Formula, System, Functional, Remark, Simultaneous adsorption energy of both reactant molecules (below zero when bound) [eV]
"a-Si3N4 (4.3 F nm⁻², 4.3 NH nm⁻²)", "etch step (*N)3SiF + HF(g) + NH3(g) → (*N)2SiF2 + *NH + NH3(g) (HF breaking the Si-N back bond, with NH3 as the proton's relay), reacting Si: initial d(Si-F) = 1.58 Å, d(Si-N) = 1.73, 1.77, 1.80 Å, 1.80 Å bond broken, 1.16 nm² supercell", r2SCAN+rVV10, "not checked against measurements; one patch of a glass that a learned potential made; one site of one small amorphous model; the surface is metastable, as it has a lower form", -1.42
(101) surface of α-cristobalite SiO2 with a single-silanol density of 4.9 nm⁻², "etch step (*O)3SiCl + HCl(g) + H2O(g) → (*O)2SiCl2 + *OH + H2O(g) (HCl breaking the Si-O back bond, with H2O as the proton's relay), 1.63 nm² surface cell", HSE06-D3(BJ)//r2SCAN+rVV10, not checked against measurements; a proton is already shared or passed in the adsorbed state, -1.34